DFT results

Crystal, Space group, Case, Method, Remark, Result
monoclinic tantalum nitride (Ta3N4), P2_1/m, compare: mixture, BEEF-vdW against the same mixture relaxed again, -, BEEF-vdW decomposition energy ΔEd (compound minus competing-phase mixture) -6 meV per atom
monoclinic tantalum cobalt copper arsenide (TaCo3CuAs4), Pm, -, r2SCAN+rVV10, the magnetic order is undecided, maximum local magnetic moment 1.09 Bohr magnetons; saturation magnetisation μ_0M_s 0.09 T; absolute value of the spin polarization at EF 30 %
Mn2Ir3B2, Cmmm, -, r2SCAN, -, formation energy -0.20 eV atom⁻¹
Hf2PNSe, R-3m, -, r2SCAN+rVV10, -, crystallographic density Dx 8.80 g/cm³; energy above the convex hull of competing phases 46 meV per atom; cohesive energy 6.49 eV atom⁻¹; D(EF) 0.09 per eV per atom
Ga2Sn3O9, R-3c, no spin, r2SCAN+rVV10, -, formation energy -1.96 eV atom⁻¹
monoclinic silver cadmium gallium telluride (AgCdGaTe3), Cm, -, r2SCAN+rVV10, -, computed minimum direct band gap 0.30 eV
orthorhombic manganese gold antimonide (Mn2Au3Sb3), Imm2, -, r2SCAN+rVV10, -, maximum local magnetic moment 4.23 Bohr magnetons; saturation magnetisation μ_0M_s 0.53 T; absolute value of the spin polarization at EF 36 %; magnetic energy difference ΔE = E_other − EFM (lowest-energy other order) 59 meV per magnetic atom
tetragonal intermetallic V4PtGa3, P-4m2, -, r2SCAN, -, total magnetic moment per atom 0.00 μ_B/atom